{"compound": "Ni2OS", "space_group": "P-6m2", "system": "at 10 GPa", "method": "DFT-PBEsol", "DOS near EF (about ±0.2 eV) [states/eV per atom]": 0.519, "mean magnitude of the group velocity on the Fermi surface [10⁵ m/s]": 2.550}
{"compound": "SrZrCo4Ge4", "space_group": "C2/m", "system": "+0.75% biaxial strain in the (010) plane", "method": "DFT-PBE", "DOS near EF (about ±0.2 eV) [states/eV per atom]": 0.649}
{"compound": "Sr2TiTaO6", "space_group": "P4/mmm", "method": "WC", "DOS near EF (about ±0.2 eV) [states/eV per atom]": 0.203}
{"compound": "CoNiAs2", "space_group": "P-3m1", "system": "-2.4% uniaxial strain along [11-20]", "method": "DFT-PBE", "DOS near EF (about ±0.2 eV) [states/eV per atom]": 0.673, "mean magnitude of the group velocity on the Fermi surface [10⁵ m/s]": 4.318, "E(ε) − E(0) [meV atom⁻¹]": 3.146, "σ (uniaxial, tension positive) [GPa]": -3.021}
{"compound": "Zr3N2", "space_group": "R-3m", "method": "r2SCAN+rVV10", "DOS near EF (about ±0.2 eV) [states/eV per atom]": 0.437}
{"compound": "WVS2Te2", "system": "2D form, on the lattice of WMoS2Te2", "method": "DFT (LDA)", "DOS near EF (about ±0.2 eV) [states/eV per atom]": 0.672, "largest single-site spin moment (m_max) [Bohr magnetons]": 0.004}
{"compound": "hcp Zn", "system": "at 10 GPa", "method": "DFT-r2SCAN", "DOS near EF (about ±0.2 eV) [states/eV per atom]": 0.178}
{"compound": "murashkoite (FeP)", "system": "+1.5% biaxial strain in the (001) plane", "method": "DFT-PBEsol", "remark": "doubtful", "DOS near EF (about ±0.2 eV) [states/eV per atom]": 0.284}
{"compound": "SbGaSe2Te", "space_group": "Cm", "system": "+3.6% uniaxial strain along [001], other dimensions held", "method": "PBE+D3(BJ)", "remark": "doubtful", "DOS near EF (about ±0.2 eV) [states/eV per atom]": 0.151}
{"compound": "NbW2", "space_group": "P-3m1", "method": "DFT-PBEsol", "DOS near EF (about ±0.2 eV) [states/eV per atom]": 0.440, "mean magnitude of the group velocity on the Fermi surface [10⁵ m/s]": 8.021}
{"compound": "PbGe", "space_group": "F-43m", "method": "DFT-r2SCAN", "DOS near EF (about ±0.2 eV) [states/eV per atom]": 0.140}
{"compound": "ordered PtRuGe0.5Si1.5", "space_group": "Pm", "system": "on the lattice of Pt2Ni2GeSi3", "method": "DFT-PBEsol", "DOS near EF (about ±0.2 eV) [states/eV per atom]": 0.580}
{"compound": "cubic LaCoO3", "system": "at 2.5 GPa", "method": "DFT (LDA)", "remark": "doubtful: the result may owe much to the strain of another method's geometry", "DOS near EF (about ±0.2 eV) [states/eV per atom]": 0.866, "degree of spin polarisation around EF [%]": -80.52, "largest single-site spin moment (m_max) [Bohr magnetons]": 1.284}
{"compound": "In2BiF", "space_group": "P4/nmm", "system": "-2.4% biaxial strain in the (001) plane, other dimensions held", "method": "PBE+D3", "DOS near EF (about ±0.2 eV) [states/eV per atom]": 0.263}
{"compound": "CuPtNiGa", "space_group": "F-43m", "method": "DFT-PBE", "DOS near EF (about ±0.2 eV) [states/eV per atom]": 0.544, "mean magnitude of the group velocity on the Fermi surface [10⁵ m/s]": 5.315}
{"compound": "CdCrSe2", "space_group": "R3m", "method": "DFT-r2SCAN", "DOS near EF (about ±0.2 eV) [states/eV per atom]": 0.497, "mean magnitude of the group velocity on the Fermi surface [10⁵ m/s]": 3.155, "degree of spin polarisation around EF [%]": 100, "largest single-site spin moment (m_max) [Bohr magnetons]": 3.735}
{"compound": "CoAg", "space_group": "Pm-3m", "method": "DFT-PBEsol", "DOS near EF (about ±0.2 eV) [states/eV per atom]": 1.111, "mean magnitude of the group velocity on the Fermi surface [10⁵ m/s]": 3.027, "degree of spin polarisation around EF [%]": -73.88, "c11 [GPa]": 146.7, "c12 [GPa]": 162.9, "c44 [GPa]": 123.4}
{"compound": "WSnSe4", "space_group": "P-6m2", "method": "DFT (LDA)", "DOS near EF (about ±0.2 eV) [states/eV per atom]": 0.345, "isotropic shear modulus μ (Hill approximation) [GPa]": 22.21, "E_Hill [GPa]": 59.00, "c11 [GPa]": 130.6, "c12 [GPa]": 36.53, "c13 [GPa]": 39.54}
{"compound": "Nb2Mo4IrPt", "space_group": "Pm", "system": "-1.6% uniaxial strain along [010]", "method": "DFT-r2SCAN", "DOS near EF (about ±0.2 eV) [states/eV per atom]": 1.002, "E(ε) − E(0) [meV atom⁻¹]": 5.693, "σ (uniaxial, tension positive) [GPa]": -7.067}
{"compound": "HfPtSe10", "system": "2D form", "method": "DFT-PBEsol", "DOS near EF (about ±0.2 eV) [states/eV per atom]": 0.361}
{"compound": "CrSbI", "space_group": "P-6m2", "method": "optB88-vdW", "DOS near EF (about ±0.2 eV) [states/eV per atom]": 0.761, "degree of spin polarisation around EF [%]": 76.55, "largest single-site spin moment (m_max) [Bohr magnetons]": 3.875}
{"compound": "Ni3Cu3Al2", "space_group": "R-3m", "method": "DFT-r2SCAN", "DOS near EF (about ±0.2 eV) [states/eV per atom]": 0.505}
{"compound": "ordered Ta0.5Nb0.5P", "space_group": "P3m1", "method": "optB88-vdW", "remark": "doubtful", "DOS near EF (about ±0.2 eV) [states/eV per atom]": 0.411}
{"compound": "TeMoO6", "space_group": "P4/mmm", "method": "DFT-PBE", "remark": "doubtful", "DOS near EF (about ±0.2 eV) [states/eV per atom]": 0.118}